DFT results

Within DD-RSH-CAM, an interstitial Ru atom (Ru_i) in GaP is found to have a distance from the Ru atom to its nearest neighbour, Ga (charge +2) of 2.55 Å, a distance from the Ru atom to its nearest neighbour, Ga (charge +1) of 2.51 Å, a distance from the Ru atom to its nearest neighbour, Ga (charge 0) of 2.48 Å and a distance from the Ru atom to its nearest neighbour, P (charge -2) of 2.36 Å.